{"formula": "Mo(110) (clean surface)", "case": "triisobutylaluminium adsorbed on a full inhibitor layer of butanethiol (bound by BuSH → C4H9S* + ½ H2; 5.9 per nm²), lateral cell area: 1.54 nm²", "xc": "transition-state theory on r²SCAN+rVV10", "remark": "not checked against measurements; with estimated vibrations", "log10(k_des/s⁻¹) for molecular desorption at 150 °C": 12.5}